Computed values

DD-r2SCANH gives KNOF2 (space group Pnma) a smallest vertical gap relative to the band gap E_g, both from DD-r2SCANH of 0.05 eV.

DD-r2SCANH with spin-orbit coupling gives InAl(BO3)2 (space group C2) a smallest vertical gap relative to the band gap E_g, both from DD-r2SCANH of 0.12 eV.

DD-r2SCANH with spin-orbit coupling gives CdSiN2 (space group Pna21) a smallest vertical gap relative to the band gap E_g, both from DD-r2SCANH of 0.54 eV.

DD-r2SCANH with spin-orbit coupling gives TaBO4 (space group I41/amd) a smallest vertical gap relative to the band gap E_g, both from DD-r2SCANH of 0.04 eV.

DD-r2SCANH with spin-orbit coupling predicts that WBiBaKO6 (space group R3) has a smallest vertical gap relative to the band gap E_g, both from DD-r2SCANH of 0.02 eV.

DD-r2SCANH with spin-orbit coupling gives CdLi2Cl4 (space group Fd-3m) a smallest vertical gap relative to the band gap E_g, both from DD-r2SCANH of 0.00 eV.

DD-r2SCANH with spin-orbit coupling predicts that Ga3F8 (space group C2/c) has a smallest vertical gap relative to the band gap E_g, both from DD-r2SCANH of 0.00 eV.

DD-r2SCANH with spin-orbit coupling predicts that TiMgCu2O4 (space group C2/m) has a smallest vertical gap relative to the band gap E_g, both from DD-r2SCANH of 0.06 eV.